Q: What does HSE06 give for a Te vacancy in AgMg$_2$InTe$_4$ (I$\bar{4}$2m, No. 121)?
A: The (2+/0) level relative to the valence band maximum is 0.82 eV, the (2+/0) level's depth below the conduction band minimum is 1.23 eV, the acceptor ionization energy (0/-) is 2.05 eV and the (0/-) level's depth below the conduction band minimum is 0.01 eV.

Task: estimate the r2SCAN result for CaIrSn$_2$ (010) (Cmcm, No. 63) (terminated by Ca over 2 Sn).
Answer: mean of the two principal surface stresses (tension positive) 0.7 N/m